Computed values

formula; space group; system; functional; remark; result
Ni(PF₃)₃ adsorbed on the Al-terminated Ni₂Al₃(101̄1) surface; -; -; rev-vdW-DF2; some starts fell apart, so it may be short-lived; "net adsorbate charge (Bader partitioning of the electron density) -1.21 e; adsorption-induced work function shift Δφ for a surface area of 1.93 nm² per adsorbate 0.39 eV; highest harmonic wavenumber of the adsorbate 839 1/cm"
AlN; P6₃mc; ordered alloy with O on 1 of 8 N sites, wurtzite structure, neutral Al8N7O cell of symmetry P1, in tension along [0001], other stresses relaxed; r²SCAN; "the cell distorts with no load, and only one orientation of that was followed; a metastable form, as the cell has a lower one with no load"; "true stress σ at a tensile strain of 13.3% 36.3 GPa; true stress σ at a tensile strain of 13.6% 36.4 GPa"
AlH(CH₃) adsorbed on the Al-terminated (110) face of Al₃Ti after preadsorption of 3.6 N(CH₃)₂ species per nm²; -; 1.4 nm² cell; rev-vdW-DF2; the layer rearranges into a higher form than its reference, and a lower one may exist; "shortest Al-Al bond length at the adsorbate/surface interface 2.64 Å; nearest surface Ti distance from adsorbate Al 2.75 Å; nearest surface Ti distance from adsorbate H 1.88 Å; d(Al–C) in the adsorbate 2.00 Å; d(C–H) in the adsorbate 1.10 Å; d(Al–H) in the adsorbate 1.78 Å"
a single Nb adatom on bare monoclinic HfO2(-111); -; unreacted with the surface; HSE06+D3(BJ)//r²SCAN+rVV10; "the same calculation in r2SCAN+rVV10 missed its lab check; rests on an intact structure that is metastable against reacting with the surface"; adatom binding energy E_b, free-atom reference (positive = bound) 2.72 eV
bixbyite (Ia-3) In₂O₃ with a hydroxylated (111) face carrying bridging OH at an areal density of 3.4 nm⁻²; -; "C atom (in C5H7O2; bonded to 3 H and C; one of 2 alike) of reacted acetylacetone (enol) (split into C5H7O2 (on In) and H (on O)), coverage 0.56 per nm²"; HSE06 ΔSCF on r²SCAN+rVV10 geometries; other products may be lower; binding energy E_b of the carbon 1s level with respect to the vacuum level of the surface without adsorbates (calibrated to one measured line) 289.45 eV
Ni at the coincidence-lattice interface between Ir(111) and Si-terminated 3C-SiC(111); -; one solute atom per 0.77 nm², matched at 4:3 surface cells, rotated by 30°, SiC strained by 1.9% and 1.9%; RPBE; "not checked against measurements; an idealized interface, with no sites tried inside the SiC"; segregation energy at the most stable site, relative to a substitutional site in bulk Ir (negative = favorable segregation) -0.30 eV
amorphous indium gallium oxide with an atomic In:Ga ratio of 1:1; -; defect-free; LAK on r²SCAN geometries; "such values missed their lab check; a learned potential made the glass"; "mean ¹⁷O QCC magnitude (C_Q, average of 8 quenched configurations) 3.92 MHz; ¹⁷O ⟨abs(C_Q)⟩ (min over 8 quenched cells) 3.66 MHz; largest site-averaged ¹⁷O C_Q magnitude among 8 quenched models 4.12 MHz; 1σ spread in mean magnitude of C_Q for ¹⁷O between 8 independently quenched samples 0.17 MHz; mean size of the quadrupole coupling C_Q of ⁷¹Ga, mean over 8 quenched samples 16.7 MHz; mean size of the quadrupole coupling C_Q of ⁷¹Ga, lowest of 8 quenched samples 15.3 MHz"
amorphous gallium zinc oxide with an atomic Ga:Zn ratio of 5:1; -; "Ga atom (bonded to 4 O and 1 H; to 4 O without the defect; 1.82 Å from the defect) at an O vacancy holding two H (charge 0; as two H on metals; the missing O was bonded to 3 Ga; nearest metals Ga at 1.7 Å, Ga at 1.9 Å, Ga at 2.1 Å, Zn at 2.9 Å and Ga at 3.0 Å)"; r²SCAN; "such values missed their lab check; a learned potential made the glass"; "⁷¹Ga C_Q 15.1 MHz; EFG asymmetry parameter η 0.64"
otherwise H-terminated Si(110); -; band of the bend of SiH bonded to three Si (8 modes per cell) beside the reacting site before the step SiCl4(g) → SiCl3* + Cl* (at two bonded surface atoms (bare Si and bare Si)), 1.3 nm² cell; rev-vdW-DF2; not checked against measurements; IR band intensity per simulation cell (electric field along the surface normal) 4.7 km/mol
sinoite (Si₂N₂O); -; C-B pair (C(N)–B(Si)), charge -1, spin 1/2, about C1 symmetry, nucleus: O with 2 Si at 1.62 to 1.64 Å, 2.8 Å from the atom with the most spin; HSE; -; "¹⁷O isotropic hyperfine coupling constant -21.4 MHz; anisotropic ¹⁷O hyperfine coupling constant b (A∥ = a + 2b) -2.79 MHz; ¹⁷O NQCC -5.32 MHz; EFG asymmetry parameter η 0.06; atomic spin population (Voronoi partitioning) 0.021 electrons; s-projected spin magnetization within the atom's PAW sphere 0.002 electrons"
amorphous In-Ga oxide (In:Ga = 1:2); -; "O atom (bonded to 1 In and 2 Ga; 2.92 Å from the defect) at an O vacancy (charge +2; the missing O was bonded to 2 In and 2 Ga; nearest metals Ga at 2.3 Å, In at 2.4 Å, Ga at 2.4 Å, In at 2.4 Å and Ga at 3.3 Å)"; r²SCAN; "not checked against measurements; a learned potential made the glass; without the cell's charged background, about 0.2 eV higher per unit of positive charge; with the core hole its sign may differ"; "initial-state chemical shift of the O 1s binding energy from its mean in the defect-free film 0.05 eV; defect-induced initial-state shift in the O 1s binding energy of the same atom 0.29 eV"
a-InGaZnO₄, initially bare, with O swapped for 2 F at 0.9 nm⁻²; -; recoil ejection of GaF from the surface, kick along the outward normal to the group GaF as a whole with ligands that it shared with its neighbours, which has 3 Ga-O, 1 Ga-F and 1 F-In bonds to the surface and whose Ga lies 1.48 Å below the highest atom, 1.16 nm² cell at 0 K, one trajectory after a recoil of 17.18 eV; r²SCAN molecular dynamics; a learned potential made the glass; "ΔE_pot at 8.75 fs 1.31 eV; ΔE_pot at 18.06 fs 2.75 eV; ΔE_pot at 27.95 fs 4.49 eV; ΔE_pot at 39.19 fs 6.42 eV; ΔE_pot at 51 fs 8.18 eV; ΔE_pot at 65.31 fs 9.69 eV"
substitutional carbon (C_O) with additional hydrogen near the a-Al₂O₃/a-InGaZnO₄ heterointerface; -; 0.1 Å into the amorphous InGaZnO4 from interface 2; HISS; "one site in one model; a metastable level in HSE06; the passivant doesn't stay bonded at the defect; an unsure charge correction; its depth differs with its charge; the same calculation in HSE06 missed its lab check"; E_t − E_v (+2/+1), a-InGaZnO₄ 2.29 eV
aqueous equilibrium [Ce(H2O)9]⁴⁺ + NO3⁻ ⇌ [Ce(NO3)(H2O)8]³⁺ + H2O; -; ligand, in any protonation state: nitrate; r²SCAN-D4/SMD//B3LYP-D4 with no outer waters; "the same calculation in ωB97M-V/SMD missed its lab check; the method's mean absolute error on like measurements is 10.1 log units"; log10 K_assoc at T = 25 °C 4.6
SiO₂(101) (α-cristobalite, 4.9 single silanols/nm²); -; band of the O-H stretch of weakly hydrogen-bonded OH bonded to Si (one mode per cell) at the reacting site after the step O-H* + SiH2I2 → O-SiH2I* + HI, 1.6 nm² cell; r²SCAN+rVV10; "such values missed their lab check in r2SCAN+rVV10; the product may have lower forms"; "harmonic wavenumber 3694 1/cm; harmonic frequency of the deuterated isotopologue (D replacing H) 2691 1/cm"
amorphous oxide with a metal composition of In:Ga:Zn = 3:1:1; -; "O atom (bonded to 2 In and 1 Ga; 3.40 Å from the defect) at an O vacancy (charge +2; the missing O was bonded to 3 In; nearest metals In at 2.4 Å, In at 2.5 Å, In at 3.0 Å, Zn at 3.1 Å and In at 3.2 Å)"; LAK on r²SCAN geometries; "such values missed their lab check; a learned potential made the glass"; NQCC C_Q for ¹⁷O 5.19 MHz
sapphire (Al₂O₃); -; Mg-F pair (Mg(Al)–F(O)), charge -1, spin 1/2, about C1 symmetry, nucleus: O with 4 Al at 1.82 to 2.04 Å, 2.04 Å from the atom with the most spin; HSE; this charge is never the stable one; "principal component of A(¹⁷O) with the smallest absolute value -155 MHz; ¹⁷O A-tensor eigenvalue of intermediate magnitude -155 MHz; ¹⁷O principal hyperfine coupling constant (largest in magnitude) -184 MHz; A_iso^core(¹⁷O) 5.01 MHz"
γ-InSe (R3m) with Cd on 3.12% of the In sites (5.3×10²⁰ cm⁻³); -; bulk layered crystal, periodic array of neutral dopants, site beside 3 Se and 1 In (in its layer's lower half, along z), at the undoped r2SCAN+rVV10 lattice, site symmetry 3m, no spin-orbit coupling; r²SCAN on r²SCAN+rVV10 geometries; "not checked against measurements; another form is close in energy, and other methods may prefer it"; free-hole density normalized to the dopant density (p/N_dop) 1
N₂H₄* → 2 NH₂* on Cp-precovered Rh(211) (1.7 Cp/nm²); -; 1.78 nm² cell; rev-vdW-DF2; "this method missed its lab check on clean surfaces' barriers; the search may have missed a lower arrangement of the layer; the clean surface's cell may differ in width"; transition-state energy relative to that on the clean surface, both referenced to the gas phase 0.30 eV
amorphous In-Ga-Zn oxide (In:Ga:Zn = 4:1:1); -; "O atom (bonded to 3 In and 1 Ga; 3.28 Å from the defect) at an O vacancy holding one H (charge -1; as H on metal; the missing O was bonded to 2 In, 1 Ga and 1 Zn; nearest metals In at 1.7 Å, Ga at 1.8 Å, Zn at 2.3 Å, In at 2.5 Å and Zn at 3.8 Å)"; HSE06 on r²SCAN geometries; "such values missed their lab check; a learned potential made the glass; metals trap two of the electrons, and in HSE06 such forms are almost never as stable as charge +1"; NQCC C_Q for ¹⁷O 2.75 MHz
nitrogen vacancy with an added chlorine atom near the interface of Al₂SiO₅ deposited on GaN(0001); -; 1.5 Å into the GaN from interface 1, the Ga face, (0001), of GaN against Al2SiO5; r²SCAN; "one site in one model; the defect moves or rebonds away from this site; includes a wider rearrangement of the stack; not checked against measurements"; "binding energy of Cl relative to a free Cl atom (positive if bound), charge state +2 before and after binding 2.11 eV; binding energy with respect to free atomic chlorine (positive if favorable) for a Fermi level at the GaN valence band edge 0.05 eV; binding energy relative to an isolated Cl atom with the Fermi level at midgap of GaN (positive = bound) 1.24 eV"
Ta; Im-3m; interstitial Cl at the ⟨100⟩ edge dislocation, Burgers vector ⟨100⟩, line along ⟨011⟩, glide plane (011), one defect per 9.3 Å of line; r²SCAN on PBEsol geometries; this method missed its lab check; defect–dislocation binding energy, positive for attraction 2.77 eV
Ru; Fm3̄m; in tension along [211], other stresses relaxed; r²SCAN; -; "lateral strain ε_lat parallel to [011̄] at 1% axial extension -0.3 %; lateral strain ε_lat parallel to [011̄] at 2.5% axial extension -0.8 %; lateral strain ε_lat parallel to [011̄] at 5% axial extension -1.4 %"
SiH₂I₂* → SiH₂I* + I* on Ni-precovered Ni/Si-terminated NiSi(111) (7.8 Ni/nm²); -; 1.16 nm² cell; harmonic transition-state theory on optB88-vdW//rev-vdW-DF2; "the same calculation in rev-vdW-DF2 missed its lab check on clean surfaces' barriers; a bond is so stretched that an adsorbate may be little more than its pieces; the path may rise further; only an estimate, as no saddle converged; further bonds break past the saddle"; log10 of the reverse rate coefficient in s⁻¹ per surface site at 300 °C, for unit coverages of the reacting species 8.7